Computed values

At the HSE level, Ge4SiO4TeSe5 (P-4) shows a theoretical band-gap energy of 2.91 eV.
According to r2SCAN, with independent particles, La4Al3O10 (No. 139) has an optical constant k of the film at 365 nm of 0.19 and a film RI at 365 nm of 2.03.
At the r²SCAN level, La3YO6 (No. 148) shows a lattice thermal conductivity along the a axis at 300 K from the Boltzmann transport equation with r2SCAN of 7.62 W/m-K, a lattice contribution to the thermal conductivity along b at 300 K (Boltzmann transport, r2SCAN meta-GGA) of 7.62 W/m-K, a lattice thermal conductivity κ_L in the c direction at 300 K from the phonon BTE with the r2SCAN functional of 6.59 W/m-K, a phonon MFP at 50% of cumulative κ_L at 300 K from the Boltzmann transport equation with r2SCAN of 92.8 nm, a directionally averaged lattice thermal conductivity κ_l at 300 K for a monoisotopic composition (Peierls–Boltzmann equation, r2SCAN) of 7.28 W/m-K and a four-phonon scattering rate of heat-carrying phonons normalized to their total rate at 300 K (Boltzmann equation, r2SCAN functional) of 3.0 %.
At the HSE level, aluminium orthovanadate (AlVO4) (No. 63) (temperature: 300) shows a c-axis lattice thermal conductivity at 300 K from the Boltzmann transport equation with HSE06 of 17.15 W/m-K.
According to HSE, HfTiNb4O8N4 (No. 7) has a magnetization M of 0.00 μ_B/atom.
At the r²SCAN level, Ni3In2Se2 (R-3m) shows a shear modulus G of 34 GPa and a Young's modulus of 90 GPa.
According to r²SCAN, a (010) slab of Y2NiS (No. 63) (spin-restricted) has a surface energy per unit area of 0.68 J/m2.
At the r²SCAN level, BaCo2Al9 (No. 191) shows an electrical resistivity of a square nanowire 8 nm wide at 300 K (r2SCAN) of 24.8 μΩ cm.
According to r²SCAN, Co4PtGa5 (No. 166) has a density ρ of 9.77 g cm⁻³, an energy relative to competing phases of 53 meV per atom, a cohesive energy E_c of 4.13 eV per atom and a N(E_F) of 0.44 per eV per atom.
According to PBEsol, with HSE06's band energies, LiNbO3-type ZnGeO3 (R3c) (carriers: electrons) has a best-axis electron mobility from a full-matrix-element calculation of 300 cm²/(V s), a μ_e ⊥ c (tetragonal, trigonal or hexagonal) of 300 cm²/(V s), an electron mobility along the c axis of 250 cm²/(V s), a μ(m*_DOS/m_0)^(3/2) for electrons of 39 cm²/(V s), a momentum relaxation time τ_m of electrons of 44 fs and a magnitude of the Seebeck coefficient at an electron concentration of 10¹⁸ cm⁻³ in that model of 280 uV/K.
According to r²SCAN, a (1-21) slab of Zr3Ti5Re (No. 1) has a surface energy per unit area of 1.95 J/m2.
According to HSE06+D3, HgZnS2 (No. 122) has a volume per atom of 21.8 Å3/atom.
According to r2SCAN, at 300 K with vibrations, YGeAsO6 (P312) has a mean atomic volume at T = 300 K (r²SCAN, lattice vibrations included) of 11.36 Å3/atom.
At the DFT-LDA level, WRuOs (No. 63) shows a reflectivity at 58.4 nm (TDDFT) of 39.6 %, a reflectivity at 30.4 nm (TDDFT) of 0.66 %, a 1/α at 58.4 nm (TDDFT) of 4.1 nm and a 1/α at 30.4 nm (TDDFT) of 16.1 nm.
According to r²SCAN, La4Al2O9 (No. 14) (temperature: 300) has a four-phonon scattering rate of heat-carrying phonons normalized to their total rate at 300 K (Boltzmann equation, r2SCAN functional) of 11.2 % and a phonon MFP at 50% of cumulative κ_L at 300 K from the Boltzmann transport equation with r2SCAN of 40.8 nm.
According to HSEsol, KYSnS4 (P21/c) has a magnetization M of 0.00 μ_B/atom.